DFT results

| Compound | Space group | Case | Theory | Remark | Result | experiment |
|---|---|---|---|---|---|---|
| tetragonal ZrCoBC | P4/nmm | - | DFT (r2SCAN) | - | D_calc 6.82 g/cm3; signed distance to the hull of all other phases (positive above) 19 meV/atom; atomization energy per atom 6.67 eV per atom; total density of states (TDOS) at EF 0.23 per eV per atom | - |
| monoclinic Y3Zr4N8 | C2/m | - | DFT (r2SCAN) | - | bulk modulus B0 195 GPa | - |
| monoclinic Ca7Zr4TiO16 | Cm | - | DFT (r2SCAN) | the magnetic order is undecided | largest local moment 1.28 μ_B; magnetization 0.06 T; energy gain of the FM state over the most stable alternative spin configuration -2 meV per magnetic atom | - |
| Zr3SiN | Cmcm | (131) surface | DFT (r2SCAN) | - | surface energy 2.01 J m-2 | - |
| DyFe2Al | P-3m1 | (10-11) surface | DFT (r2SCAN) | - | surface energy 1.62 J m-2 | - |
| ilmenite-type NiMnO3 | - | - | r2SCAN+U | - | largest local moment 2.57 μ_B; magnetization 0.25 T; energy gain of the FM state over the most stable alternative spin configuration -62 meV per magnetic atom | ordered moment = 2.2 μB (for Mn, neutron diffraction), saturation magnetisation = 0.126 T (ilmenite, 298 K) |
| tetragonal Zr5TaSi4 | P4/m | - | r2SCAN+rVV10 | - | bulk modulus B0 152 GPa | - |
| K2SrTa2O7 | I4/mmm | - | the study of doping limits (r2SCAN, against HSE06's band edges) | - | Fermi-level limit for hole doping, measured upward from the top of the valence band 1.34 eV | - |
| orthorhombic BaZnIn | Pnma | - | DFT (r2SCAN) | - | heat of formation -0.42 eV per atom | - |
| Ni5O8 | R-3m | (0001) surface, slab: large | DFT (r2SCAN) | - | adsorption energy of COOH calculated with the r²SCAN functional -3.01 eV; adsorption energy of HCOO calculated with the r²SCAN functional -2.40 eV; ΔEad(COOH) − ΔEad(HCOO) from DFT with r²SCAN -0.607 eV | - |
| monoclinic Ca3Al2As4 | C2/c | (100) face | DFT (r2SCAN) | - | surface energy 0.69 J m-2 | - |
| PrSn3 | Pm-3m | (211) surface | DFT (LDA) | - | E_vac − EF 3.97 eV | - |
| NiRhBi2 | P-3m1 | - | DFT (r2SCAN) | - | shear modulus 42 GPa; Young's modulus of elasticity 112 GPa | - |
| tetragonal ZnSnSb2 | I-42d | (111) face | DFT (r2SCAN) | may be polar | surface energy 0.58 J m-2 | - |
| tetragonal BeGeSb2 | I-42d | (114) face | r2SCAN+rVV10 | - | surface energy 0.88 J m-2 | - |
| dhcp La | P63/mmc | (10-10) face | DFT (r2SCAN) | - | E_vac − EF 3.08 eV | La (α, hexagonal, P63/mmc): work function = 3.5 eV |
| BaWTeO5F2 | P21/c | - | DD-r2SCANH with spin-orbit coupling | - | lowest direct band-to-band transition energy minus band gap in DD-r2SCANH 0.00 eV | - |
| tetragonal V4Ga2N | I41/amd | (116) face | DFT (r2SCAN) | - | surface energy 1.98 J m-2 | - |
| orthorhombic NaP5 | Pnma | - | r2SCAN+rVV10 | - | cell volume per atom 20.6 A^3/atom | - |
| hexagonal Y7Ag3 | P63mc | (30-31) face | DFT (r2SCAN) | - | surface energy 1.04 J m-2 | - |
| Sc3SnO | P4/mbm | - | DFT (r2SCAN) | - | D_calc 5.07 g/cm3; signed distance to the hull of all other phases (positive above) 61 meV/atom; atomization energy per atom 5.27 eV per atom; total density of states (TDOS) at EF 0.60 per eV per atom | - |
| triclinic CaMnP2O7 | P-1 | - | r2SCAN+U | - | shear modulus 40 GPa; Young's modulus of elasticity 100 GPa | - |
| alpha-AgSbS2 | C2/c | (11-1) face | r2SCAN+rVV10 | - | surface energy 0.45 J m-2 | - |
| orthorhombic Ta3Ru4Cu | Pmmm | (112) face | DFT (r2SCAN) | - | E_vac − EF 4.77 eV | - |